First-principles data

crystal	space group	case	method	result
Ba2Au3Zn4Al	P-4m2, No. 115	V_{Al} (q = 0), periodic cell with 40 atoms	HSE12	density of states within about 0.4 eV of the Fermi level 0.402 states/eV per atom
TlSbF6	C2/m	(100) surface, 3.8 Å film	PBEsol	surface energy 0.07 J/m²